Computed values

trigonal Cd$_{2}$SeI$_{2}$ (space group P$\bar{3}$m1) / QSGW / least direct gap by QSGW: 2.77 eV